formation of Mo* and O* from MoO* on the Mo(110) surface with C preadsorbed at an areal density of 7.1 nm⁻², 1.12 nm² cell | rev-vdW-DF2 (remark: this method missed its lab check on clean surfaces' barriers; the surface itself rearranges; the layer rearranges into a higher form than its reference, and a lower one may exist; the layer has a lower arrangement that the search missed; the search may have missed a lower arrangement of the layer; may include a further rebuilding of the surface; only an estimate, as no saddle converged) | forward activation barrier from the adsorbed reactant: 0.92 eV
amorphous InGaZnO4 surface with OH at an areal density of 6.9 nm⁻², N atom (in C10H31N5Ta; bonded to H, 2 C and Ta; donating an H bond to O) of reacted Ta(NMe2)5 (turned into C10H31N5Ta (with H from the slab, on Ga and O)), coverage 0.86 per nm² | HSE06 ΔSCF on r²SCAN+rVV10 geometries (remark: its lab check passed, but had no case like this; one small patch, and a learned potential made the glass; the surface is metastable, as it has a lower form; other products may be lower) | BE(N 1s) relative to E_vac of the surface prior to adsorption (single-line experimental calibration): 403.97 eV
amorphous SiO2 with 4.1 OH per nm², reaction O-H* + Hf(MeCp)2Me(OMe) → O-Hf(MeCp)2(OMe)* + CH4 (Hf(MeCp)2Me(OMe) = methoxo(methyl)bis(methylcyclopentadienyl)hafnium) at a full inhibitor layer of trimethoxy(propyl)silane (bound by Si(nPr)(OMe)3 + H* → SiC5H13O2* + CH4O; 2.8 per nm²), less one molecule per cell,, 1.45 nm² cell | HSE06-D3(BJ)//r²SCAN+rVV10 (remark: not checked against measurements; one patch of a glass that a learned potential made; the separated products may be too high; the slab has a lower form) | reaction energy including product desorption, relative to the separated reactants: -1.61 eV
tantalum arsenide (TaAs) [I41md, no. 109] | PBEsol on rescaled r²SCAN geometries (remark: not checked against measurements) | bulk ballistic conductance per unit area along [11-1] at 300 K: 0.0249 ×10¹⁵ S/m²
hafnium oxide (HfO2) [P21/c, no. 14], baddeleyite structure, axes a < b < c, β = 100°, in compression along [001], other stresses relaxed | r2SCAN | true stress in compression at 0.8% strain: 1.62 GPa | true stress in compression at 2% strain: 3.88 GPa | true stress in compression at 4% strain: 7.62 GPa | true stress in compression at 6% strain: 11.4 GPa | true stress in compression at 8% strain: 14.8 GPa | true stress in compression at 10% strain: 18.0 GPa
OH/H2O-terminated AlN(0001) (3:1 ratio, all topmost Al sites occupied), etch step *Al + *OH + HF(g) + H2O(g) → *Al-F + H2O(g) + H2O(g) (HF turning OH into H2O, with H2O as the proton's relay), 1.00 nm² cell | transition-state theory on RPBE//r²SCAN+rVV10 (remark: not checked against measurements; a lower path may exist; other bonds change too; the polar slab has an unscreened field; the products lie above the transition state; the surface is metastable, as it has a lower form) | log10 of the rate constant of crossing the barrier in s⁻¹ (from an intermediate, 25 °C): -2.5 | log10 of the rate constant of crossing the barrier in s⁻¹ (from an intermediate, 250 °C): 4.3 | log10 of the rate constant of crossing the barrier in s⁻¹ (from an intermediate, 600 °C): 8.0
H-terminated Si(100)-(2×1) (one H per dimer atom), etch step (*Si)2(*SiH)Si(CH3) + H2O(g) → (*Si)2Si(CH3)(OH) + *SiH2 (H2O breaking the Si-Si dimer bond), 1.18 nm² cell | transition-state theory on RPBE//r²SCAN+rVV10 (remark: r2SCAN+rVV10 missed its lab check on barriers) | log₁₀ of the barrier-crossing rate (s⁻¹ per free site) from the gas phase at 25 °C and 1 Torr: -29.6 | log₁₀ of the barrier-crossing rate (s⁻¹ per free site) from the gas phase at 250 °C and 1 Torr: -16.0 | log₁₀ of the barrier-crossing rate (s⁻¹ per free site) from the gas phase at 600 °C and 1 Torr: -8.7
amorphous indium-zinc oxide (1:2 In:Zn), O atom (bonded to 3 In and 1 Zn; 2.37 Å from the defect) at an O vacancy holding two H (charge 0; as two H on metals; the missing O was bonded to 4 In; nearest metals In at 2.3 Å, In at 2.6 Å, In at 2.6 Å, In at 2.8 Å and Zn at 3.0 Å) | HSE06 on r²SCAN geometries (remark: such values missed their lab check; a learned potential made the glass) | ¹⁷O NMR quadrupolar coupling parameter C_Q: 3.21 MHz
aqueous cleavage of the Si-O bond of Si(CH3)3-OSiH3 (a cluster model of a low-k organosilicate) by water (helped by acetic acid), 3 further explicit waters, etchant at 1 mol/L, direct path with no adduct | PBE0-D3(BJ)/SMD//B3LYP-D4 (remark: this method missed its lab check) | G(reactant complex) − G(separated reactants) at 25 °C: 21.4 kJ mol⁻¹ | Gibbs energy of the transition state relative to the separated reactants (Si-O forms, Si-O breaks and H transfer, 25 °C): 104.4 kJ/mol | relative Gibbs energy of the post-reaction complex (25 °C, separated reactants as zero): 31.0 kJ mol⁻¹
bare Ru(0001) slab, reaction RuO4 → RuO3* + O* at a full inhibitor layer of trimethoxy(propyl)silane (bound by Si(nPr)(OMe)3 → SiC6H15O3* + ½ H2; 1.9 per nm²), 1.57 nm² cell | rev-vdW-DF2//r²SCAN+rVV10 (remark: not checked against measurements; its electronic state is in doubt) | ΔE, separated reactants → adsorbed products: -4.08 eV
Ge(111), with one H on each top Ge atom, band of the Ge-H stretch of GeH bonded to three Ge (one mode per cell) at the reacting site before the step Ge-H* + HfCl4 → Ge-HfCl3* + HCl, 1.2 nm² cell | rev-vdW-DF2 | harmonic frequency: 1952 cm^-1
gaseous InH2Br⁺, doublet, cation of: bromodihydridoindium | ωB97X-D3(BJ) | net atomic charge of indium in the Hirshfeld scheme: 0.77 e | Hirshfeld partial charge on each hydrogen atom: -0.04 e | net atomic charge of bromine in the Hirshfeld scheme: 0.32 e | integrated spin density on the In atom (Hirshfeld partitioning): 0.02 | Hirshfeld spin population per H atom: 0.01 | integrated spin density on the Br atom (Hirshfeld partitioning): 0.97
breaking of the Si-N bond by H2F3⁻(aq) in SiN_x modeled as the cluster Si(NHSiH3)2F-NHSiH3, 3 further explicit waters, etchant at 1 mol/L, associative path | ωB97M-V/C-PCM//B3LYP-D4 (remark: this method missed its lab check; the change with temperature is unreliable; ωB97M-V's Si-N barriers are far below those from measured etch rates) | lg(k/s⁻¹) per bond from Eyring theory at 80 °C and c(etchant) = 1 mol/L: 3.0
Sb-doped Si3Ge (P-4m2, 1.5×10²¹ cm⁻³, 12.5% of Ge sites substituted), ordered alloy, periodic array of neutral dopants, at the undoped r2SCAN lattice, no spin-orbit coupling | TASK on r²SCAN geometries (remark: not checked against measurements) | electron Fermi energy (E_F − E_c) from the unperturbed host band structure at the same carrier concentration: 0.611 eV | electronic density of states at E_F from the undoped band structure, rigidly filled with the same number of conduction electrons: 6.1e+21 per eV per cm³
a-In–Ga–Zn–O with cation ratio In:Ga:Zn = 1:1:2, O atom (bonded to 1 Ga and 2 Zn; 1.91 Å from the defect) at interstitial H (charge -1; as a hydroxyl; nearest metals Zn at 2.3 Å, In at 2.5 Å, In at 2.8 Å, Zn at 2.8 Å and Ga at 3.1 Å) | r2SCAN (remark: not checked against measurements; a learned potential made the glass; it may ionize in a larger cell; metals trap two of the electrons, and in HSE06 such forms are almost never as stable as charge +1; includes a lasting rearrangement of the glass; without the cell's charged background, about 0.2 eV higher per unit of positive charge; with the core hole its sign may differ) | ΔE_B(O 1s, initial state) with respect to the pristine-film O average: 0.03 eV | O 1s binding energy shift in the initial-state approximation, relative to the same atom without the defect: 0.40 eV
4H-silicon carbide [P63mc, no. 186], P_Si–O_i center, 4H polytype, charge 0, spin 1/2, on the hexagonal site of Si, about Cs symmetry, nucleus: Si with 4 C at 1.84 to 1.88 Å, 2.75 Å from the atom with the most spin | PBEsol on HSE06 geometries (remark: this charge is never the stable one) | Voronoi atomic spin population ρ: 0.025 electrons
β-Si3N4 [P63/m], Pt on Si's site, in its lowest form at each charge | DD-r²SCAN (remark: the supercell may bias an open shell's anisotropy; not checked against measurements) | minimum eigenvalue of the elastic dipole tensor P(q = +1), electron chemical potential at the VBM (positive for a defect that expands the host): 0.1 eV | elastic dipole tensor, middle principal component, q = +1, E_F at VBM, positive if the defect expands the lattice: 9.9 eV | maximum principal elastic dipole, charge +1, E_F − E_VBM = 0 (positive for expansion): 18.9 eV
Ir(C2H4)2Cp/CH3OH thermal ALD process for Ir on Ir(111), doses: 10 Pa for 2 s then 100 Pa for 10 s, with 5 s purges | a mean-field microkinetic model on r²SCAN+rVV10//rev-vdW-DF2 (worse than guessing on published processes) (remark: this model missed its lab check; the model has no sink for the precursor's carbon, so any that stays limits growth; no growth of Ir, with solid C favoured; that may be false, as this functional puts deposition too far uphill) | net number of Ir atoms deposited per unit area per cycle at 100 °C: 0.00 atoms/nm² | net number of Ir atoms deposited per unit area per cycle at 200 °C: 0.00 atoms/nm² | net number of Ir atoms deposited per unit area per cycle at 300 °C: 0.00 atoms/nm² | net number of Ir atoms deposited per unit area per cycle at 400 °C: 0.00 atoms/nm²
electron-induced dipolar dissociation of gaseous CrO2Cl2 into O⁻ and CrOCl2⁺ | ωB97M-V//ωB97X-D3(BJ) (remark: not checked against measurements; unsure, as CCSD(T) disagrees; the double hybrid and the other functionals disagree) | thermochemical onset at 0 K: 12.60 eV
ScAl7N8 [Cm], Hf on Sc's site, an ordered alloy | r²SCAN with HSE06 band edges + a polaron self-interaction correction (remark: this method missed its lab check on levels) | ZPL energy for hole capture by the 0 charge state: 4.80 eV | relaxation energy for hole capture in charge state 0: 0.69 eV | average vibrational quantum for hole capture by a center of charge 0: 80 meV | lower-bound Huang-Rhys factor for capture of a hole by the defect with charge 0: 8.5 | classical barrier for nonradiative hole capture in charge state 0: 6.18 eV | photoluminescence linewidth at 300 K for recombination of a valence-band hole with the defect in charge state 0: 0.58 eV
aqueous conversion of [TiO(H2O)5]²⁺ (octahedral, singlet) to [TiO(H2O)6]²⁺ (pentagonal bipyramidal, singlet), balanced by liquid water | PBE0-D3(BJ)/SMD//B3LYP-D4 with no outer waters (remark: not checked against measurements) | ΔG⦵ at 25 °C: 35.7 kJ mol⁻¹
CaPdSn2 [Cmcm], r2SCAN structure, axes a < c < b | LAK | ballistic conductance per unit area across the (111) plane: 0.406 ×10¹⁵ S/m²
a-In–Ga–Zn–O with cation ratio In:Ga:Zn = 1:2:1, Zn atom (bonded to 4 O at 1.87 to 2.15 Å), defect-free, quenched sample 4 | r2SCAN (remark: such values missed their lab check; a learned potential made the glass) | ⁶⁷Zn quadrupole coupling constant (C_Q): -37.6 MHz | electric field gradient asymmetry parameter: 0.54
carbon ad-atom on a single freestanding sheet of 2H-phase WSe2 | r²SCAN+rVV10 (remark: the same atoms are lower as another defect; not checked against measurements) | formation energy when neutral (from graphite): 6.14 eV